First-principles data

Mn8Co13Sb8 [I-4m2], double counting: fixed, kelvin: 600
functional: r²SCAN+DMFT at 600 K with a fixed double counting, paramagnetic
Eg (DMFT, paramagnetic): 0.0 eV
maximum persistent local magnetic moment along one axis in the paramagnetic state (DMFT): 3.57 Bohr magnetons
largest unscreened (instantaneous) local moment along one axis within DMFT: 3.72 Bohr magnetons

tetragonal intermetallic Fe2MnSn [P4/mmm], double counting: fixed, kelvin: 600
functional: r²SCAN+DMFT at 600 K with a fixed double counting, paramagnetic
Eg (DMFT, paramagnetic): 0.0 eV